- amorphous Si51Sr34Al15 oxide: r2SCAN+rVV10 (remark: a learned potential made the glass) harmonic vibrational heat capacity per unit mass at 500 K 0.728 kJ/(kg K), harmonic vibrational heat capacity per unit mass at 600 K 0.765 kJ/(kg K)